Relaxed structures from a DFT study of a free-standing (111) film of 6 cation layers cut from polar orthorhombic (Pca21) HfO2; polar axis c, 1×2 cell, with 2 × (OH⁻ added on the positive face and H⁺ added on the negative face), doped with 2 Y for Hf and 1 O vacancy per 90 Å² cell

They can include metastable forms, forms that only their symmetry keeps from distorting, and reference structures, such as a clean host or a free molecule. Many lattices were held, and may come from another functional. Learned potentials proposed many of the starting structures, and made any amorphous part.

A film (4 H, 46 Hf, 97 O and 2 Y atoms), relaxed in r2SCAN+rVV10:
149
Lattice="7.1084 0 0 7.0753 12.638 0 0 0 32.9" pbc="T T F"
H 0.586 0.07 7.017
H 9.185 10.301 6.993
O 9.059 10.877 7.753
O 0.345 0.272 7.928
O 12.18 11.594 8.118
O 4.625 6.318 8.198
O 3.608 2.892 8.255
O 8.687 5.734 8.315
O 7.102 8.796 8.424
O 6.916 2.847 8.697
Y 5.279 1.302 8.916
Hf 6.976 10.994 8.934
Y 1.813 1.766 9.018
Hf 3.505 4.825 8.993
O 10.444 8.743 8.954
Hf 5.339 7.904 9.18
Hf 10.651 10.858 9.236
Hf 8.713 7.625 9.255
Hf 7.261 4.634 9.464
O 3.373 0.238 9.686
O 6.895 6.633 9.909
O 12.564 9.938 10.013
O 9.041 3.774 10.088
O 5.146 4.527 10.155
O 8.558 10.846 10.195
O 13.557 12.601 10.282
O 9.933 6.383 10.421
O 4.61 2.036 11.084
O 8.168 8.35 11.14
O 1.591 1.408 11.201
O 5.094 7.704 11.215
O 10.733 10.904 11.426
O 7.213 4.6 11.56
Hf 3.462 0.459 11.831
Hf 5.303 3.656 12.05
Hf 6.978 6.784 12.027
Hf 12.299 9.66 12.135
Hf 8.868 10.036 12.066
Hf 7.128 0.224 12.175
Hf 8.798 3.294 12.174
O 3.35 4.464 12.342
Hf 10.668 6.555 12.289
O 6.869 10.773 12.346
O 6.906 2.273 12.741
O 10.448 8.611 12.762
O 5.427 5.73 12.949
O 8.986 12.053 12.9
O 5.124 0.141 12.985
O 8.67 6.497 13.075
O 2.879 1.98 13.291
O 6.353 8.321 13.318
O 8.163 4.015 14.092
O 11.656 10.359 14.069
O 5.134 3.4 14.155
O 8.656 9.722 14.154
O 7.201 0.293 14.447
O 10.74 6.613 14.496
Hf 6.981 2.441 14.87
Hf 10.516 8.782 14.89
Hf 8.881 5.678 15.01
Hf 12.415 12.013 14.955
Hf 5.203 5.32 15.093
Hf 8.734 11.661 15.061
O 3.353 0.132 15.22
Hf 3.556 2.234 15.178
O 6.888 6.453 15.219
Hf 7.097 8.567 15.199
O 3.343 4.28 15.705
O 6.871 10.609 15.686
O 5.418 1.41 15.848
O 8.952 7.732 15.866
O 1.566 2.155 15.975
O 5.1 8.493 15.986
O 9.894 10.316 16.25
O 6.378 3.992 16.251
O 4.59 6.025 17.03
O 8.121 12.348 17.012
O 8.664 5.407 17.091
O 12.2 11.726 17.068
O 3.631 2.286 17.414
O 7.167 8.61 17.412
Hf 3.415 4.447 17.831
Hf 6.948 10.776 17.814
Hf 1.765 1.373 17.924
Hf 5.303 7.697 17.933
Hf 5.199 1.003 17.997
Hf 8.738 7.329 18.013
O 6.888 2.126 18.149
Hf 7.091 4.235 18.126
Hf 10.629 10.56 18.116
O 10.426 8.449 18.155
O 6.874 6.284 18.635
O 10.412 12.602 18.629
O 8.948 3.419 18.799
O 12.487 9.743 18.797
O 5.103 4.151 18.923
O 8.636 10.475 18.918
O 9.924 6.003 19.18
O 13.46 12.32 19.172
O 1.573 1.108 20.036
O 4.605 1.682 19.956
O 5.111 7.429 20.039
O 8.138 8.005 19.959
O 10.696 10.611 20.347
O 7.159 4.289 20.352
Hf 3.41 0.137 20.741
Hf 6.946 6.455 20.745
Hf 5.308 3.345 20.872
Hf 8.845 9.671 20.868
Hf 8.72 3.03 20.998
Hf 3.532 6.26 21.044
Hf 12.256 9.353 20.995
Hf 7.068 12.578 21.037
O 3.319 4.128 21.089
O 6.856 10.45 21.09
O 6.867 1.953 21.587
O 10.403 8.274 21.586
O 5.373 5.425 21.719
O 8.91 11.746 21.717
O 8.653 6.101 21.825
O 12.191 12.42 21.822
O 2.857 1.679 22.137
O 6.392 7.998 22.138
O 8.085 3.704 22.916
O 11.621 10.025 22.914
O 5.108 3.14 22.956
O 8.645 9.461 22.953
O 0.068 0.011 23.285
O 3.606 6.33 23.287
Hf 8.812 5.452 23.743
Hf 12.35 11.771 23.741
Hf 6.945 2.098 23.787
Hf 5.089 4.967 23.799
Hf 10.482 8.419 23.786
Hf 8.627 11.287 23.796
Hf 3.377 1.971 24.034
Hf 6.914 8.292 24.033
O 6.803 6.031 24.098
O 10.341 12.351 24.096
O 3.237 4.117 24.506
O 6.774 10.437 24.505
O 5.237 1.11 24.556
O 8.774 7.43 24.556
O 1.533 1.777 24.784
O 5.069 8.099 24.783
O 6.192 3.632 25.142
O 9.729 9.952 25.14
H 6.691 3.924 25.907
H 10.229 10.245 25.904
